Simulation summary

HSE run on Co2GeLa2P2Si (P21/m, monoclinic), spins alternating (010) planes finished: DOS near EF (about ±0.4 eV) = 0.302 states/eV per atom, highest spin magnetic moment among all atomic sites = 1.765 μB
BEEF-vdW run on Mn6S4SeTe (Cm, monoclinic) (remark: not the ground state) finished: DOS near EF (about ±0.4 eV) = 0.419 states/eV per atom, near-EF spin polarization = -65.34 %, highest spin magnetic moment among all atomic sites = 4.422 μB
GGA-PBEsol run on Co5Al6 (Immm), +0.8% uniaxial strain along [100] finished: DOS near EF (about ±0.4 eV) = 0.460 states/eV per atom, energy relative to the unstrained structure = 0.700 meV atom⁻¹, uniaxial stress (tension positive) = 2.349 GPa
GGA-PBEsol run on Hf4MoN3 (P63/mmc, hexagonal) finished: DOS near EF (about ±0.4 eV) = 0.586 states/eV per atom
r²SCAN run on B7N5P2 (R3m) finished: DOS near EF (about ±0.4 eV) = 0.048 states/eV per atom
HSE run on Al12Cr (Im-3, cubic), on the lattice of CrPd12 finished: DOS near EF (about ±0.4 eV) = 0.290 states/eV per atom
r2SCAN+rVV10 run on Fe7Pd3 (C2/m, monoclinic), spins ferromagnetic finished: DOS near EF (about ±0.4 eV) = 0.698 states/eV per atom, near-EF spin polarization = -64.87 %, highest spin magnetic moment among all atomic sites = 3.175 μB
r2SCAN+SOC run on Hf2ZrTaW4Si4 (Amm2) finished: DOS near EF (about ±0.4 eV) = 0.588 states/eV per atom
GGA-PBEsol run on CaAuIn (Pnma), at 2 GPa finished: DOS near EF (about ±0.4 eV) = 0.441 states/eV per atom
GGA-PBEsol run on parkerite-type Bi2Pd3Se2 finished: DOS near EF (about ±0.4 eV) = 0.341 states/eV per atom
WC run on C2Ge5Si8Sn (Fmm2, orthorhombic) finished: DOS near EF (about ±0.4 eV) = 0.137 states/eV per atom
OFR2 run on Ag2Ca3Ir2N2Sr (Pmma, orthorhombic) finished: DOS near EF (about ±0.4 eV) = 0.382 states/eV per atom
rVV10 run on Ga5B3N7Sb (P3m1) finished: DOS near EF (about ±0.4 eV) = 0.080 states/eV per atom
HSE12 run on Fe2Pt5Zn (I4/mmm, tetragonal), spins alternating (001) planes finished: DOS near EF (about ±0.4 eV) = 0.276 states/eV per atom, highest spin magnetic moment among all atomic sites = 3.738 μB
GGA-PBEsol run on TiY5Zn6 (Immm, orthorhombic) finished: DOS near EF (about ±0.4 eV) = 0.894 states/eV per atom, isotropic shear modulus μ (Hill approximation) = 34.02 GPa, E_VRH = 88.27 GPa, ν (Hill average) = 0.297, vL (polycrystal) = 4.439 km/s, shear sound speed (polycrystalline) = 2.384 km/s
AM05+SOC run on La3O7V2 (I4/mmm, tetragonal) (remark: not the ground state) finished: DOS near EF (about ±0.4 eV) = 0.548 states/eV per atom, maximum absolute m_orb over all atomic sites = 0.015 μB